Ba₃Ga₂SnSi (Imm2, No. 44) was studied in r2SCAN, where its unscreened plasma frequency equals 2.12 eV, its square root of the mean-square Fermi velocity equals 4.21 ×10⁵ m/s, its product of electrical resistivity ρ and carrier mean free path λ equals 47.1 ×10⁻¹⁶ Ω m², its minimum plasma frequency equals 0.73 eV, its ħω_p (max) equals 2.93 eV and its resistivity–mean free path product along the best axis equals 25.7 ×10⁻¹⁶ Ω m².
Within r2SCAN, LaEuGa₃O₇ (Cmm2, No. 35) is found to have an unscreened plasma frequency of 0.93 eV, a square root of the mean-square Fermi velocity of 1.45 ×10⁵ m/s, a product of electrical resistivity ρ and carrier mean free path λ of 222 ×10⁻¹⁶ Ω m², a minimum plasma frequency of 0.92 eV, a ħω_p (max) of 0.94 eV and a resistivity–mean free path product along the best axis of 206 ×10⁻¹⁶ Ω m².
Fe₅Sn (P3̄m1, No. 164) was studied in r2SCAN, where its unscreened plasma frequency equals 5.39 eV, its square root of the mean-square Fermi velocity equals 5.08 ×10⁵ m/s, its product of electrical resistivity ρ and carrier mean free path λ equals 11.4 ×10⁻¹⁶ Ω m², its minimum plasma frequency equals 4.97 eV, its ħω_p (max) equals 5.59 eV and its resistivity–mean free path product along the best axis equals 10.5 ×10⁻¹⁶ Ω m².
Within r2SCAN, Zr₃Nb₃Ru₁₀B₄ (Amm2, No. 38) is found to have an unscreened plasma frequency of 2.33 eV, a square root of the mean-square Fermi velocity of 3.68 ×10⁵ m/s, a product of electrical resistivity ρ and carrier mean free path λ of 35.0 ×10⁻¹⁶ Ω m², a minimum plasma frequency of 2.04 eV, a ħω_p (max) of 2.80 eV and a resistivity–mean free path product along the best axis of 23.0 ×10⁻¹⁶ Ω m².
YbAg₂Si₂ (I4/mmm, No. 139) was studied in r2SCAN, where its unscreened plasma frequency equals 4.39 eV, its square root of the mean-square Fermi velocity equals 5.70 ×10⁵ m/s, its product of electrical resistivity ρ and carrier mean free path λ equals 14.9 ×10⁻¹⁶ Ω m², its minimum plasma frequency equals 4.13 eV, its ħω_p (max) equals 4.88 eV and its resistivity–mean free path product along the best axis equals 11.8 ×10⁻¹⁶ Ω m².
Within r2SCAN, Sr2Pd3AlSn4 (P-4m2) is found to have an unscreened plasma frequency of 4.68 eV, a square root of the mean-square Fermi velocity of 7.03 ×10⁵ m/s, a product of electrical resistivity ρ and carrier mean free path λ of 16.2 ×10⁻¹⁶ Ω m², a minimum plasma frequency of 3.38 eV, a ħω_p (max) of 5.22 eV and a resistivity–mean free path product along the best axis of 13.3 ×10⁻¹⁶ Ω m².
Mg₂Pt₂Sn (Immm, No. 71) was studied in r2SCAN, where its unscreened plasma frequency equals 6.25 eV, its square root of the mean-square Fermi velocity equals 8.77 ×10⁵ m/s, its product of electrical resistivity ρ and carrier mean free path λ equals 11.8 ×10⁻¹⁶ Ω m², its minimum plasma frequency equals 4.68 eV, its ħω_p (max) equals 8.21 eV and its resistivity–mean free path product along the best axis equals 7.76 ×10⁻¹⁶ Ω m².
Sr₂Pd₄Bi₃As (P4̄m2, No. 115) was studied in r2SCAN, where its unscreened plasma frequency equals 3.82 eV, its square root of the mean-square Fermi velocity equals 5.30 ×10⁵ m/s, its product of electrical resistivity ρ and carrier mean free path λ equals 20.4 ×10⁻¹⁶ Ω m², its minimum plasma frequency equals 1.74 eV, its ħω_p (max) equals 4.51 eV and its resistivity–mean free path product along the best axis equals 14.9 ×10⁻¹⁶ Ω m².